Simulation summary

AlNb2Ta in P4/mmm by HSE -> N(E) within ~0.2 eV of EF 0.419 states/eV per atom, average vF 4.371 10⁵ m/s
Mo2NbTe8Ti in Pmm2 by rev-vdW-DF2 -> cell volume per atom 25.9 Å^3/atom
AgGa2Ta in P4/mmm by MS2 -> N(E) within ~0.2 eV of EF 0.291 states/eV per atom, average vF 6.363 10⁵ m/s
Br6PdS2 in P-1, at 8 GPa by r²SCAN+rVV10 -> cell volume per atom 22.4 Å^3/atom
Co7W in Fm-3m, +2% biaxial strain in the (001) plane, other dimensions held by HSE -> calculated E_gap 0.00 eV
Ag2AuCu3Zn8 in Pm, at 5 GPa by r²SCAN (remark: doubtful: the cells may differ in a second way, such as a distortion that only some of them made, so their differences needn't come from the stated change) -> ρ 9.788 g/cc, mean distance to the closest neighbouring atom 2.592 angstrom, shortest center-to-vertex distance in the Zn coordination polyhedron 2.548 angstrom, first-shell Zn bond distance (max.) 2.852 angstrom, change in cell volume -8.486 %
CsCuF6 in R-3 by PET-MAD-S 1.6 (machine-learned potential) -> frequency of the lowest Γ-point optical mode (negative values denote imaginary frequencies) 68.50 cm^-1
Ta4Os in I4/m by GGA-PBEsol -> bulk modulus B 247 GPa